v2-sregTM predicts that Al$_{4}$Cu$_{2}$MoNb (space group P$\bar{4}$m2, #115) has a near-Fermi-level density of states (DOS, window half-width ≈ 0.4 eV) of 0.623 states/eV per atom.
vdW-DF-cx predicts that Ti$_{3}$C$_{2}$Si MAX phase (+0.75% shear strain between [11-20] and [0001]) has a near-Fermi-level density of states (DOS, window half-width ≈ 0.4 eV) of 0.312 states/eV per atom.